Computed values

[PET-MAD-S 1.6 (machine-learned potential)] Li2CuSbS4 [Pc]: volume per atom = 21.0 Å³ per atom
[SevenNet-0 (machine-learned potential)] MgTiFe₄ [F-43m], uniaxial strain ∥ [111]: -0.5%: volume per atom = 12.9 Å³ per atom